DFT results

| Compound | Symmetry | System | Functional | Remark | Result |
|---|---|---|---|---|---|
| α-cristobalite SiO2(101) slab bearing 4.9 single silanols (≡Si-OH) per square nanometer of surface | - | band of the O-H stretch of hydrogen-bonded OH bonded to Si (the higher in wavenumber of 2 such; one mode per cell) at the reacting site after the step O-Hf(C5H5)(NMe2)2* → O-HfH(C5H5)(NMe2)* + MeN=CH2 (earlier: HfCp(NMe2)3 binds at O-H and loses NMe2 as HNMe2), 1.6 nm² surface cell | rev-vdW-DF2 | such values missed their lab check in r2SCAN+rVV10; the product may have lower forms | ω_harm 3419 1/cm |
| wurtzite GaN | P6_3mc | Mg–Mn defect pair (Mg_Ga–Mn_Ga), charge -1, Cs symmetry, local vibrational mode: the highest of 4, mainly a stretch of N-Mg, in a phonon gap | RPBE at r2SCAN's lattice | its lab check passed, but had no case like this | harmonic vibrational wavenumber 491 1/cm |
| Ru(0001), with a quarter layer of O in hcp hollows (2×2) | - | gain peak (mostly the antisymmetric deformation of CH3 bonded to C) in the infrared difference spectrum (after less before, reacting groups only, field normal to the surface, 20 cm-1 line width) of the step Pt(MeCp)Me3 → Pt(MeCp)Me2* + Me*, 1.0 nm² cell | r2SCAN+rVV10 | such values missed their lab check in r2SCAN+rVV10; the product may have lower forms | ω_harm 1475 1/cm |
| H-saturated Si(100)-2×1 (two H per dimer, one on each Si) | - | band of the Si-Cl stretch of Cl bonded to Si (one mode per cell) at the reacting site after the step Si-H* + HfCl4 → Si-Cl* + HfHCl3, 1.2 nm² surface cell | rev-vdW-DF2 | the product may have lower forms | ω_harm 501 1/cm |